First-principles data

Zr3N2S (P63/mmc), Se_S, 1 out of 6; LDA; N(E) within ~0.4 eV of EF 0.305 states/eV per atom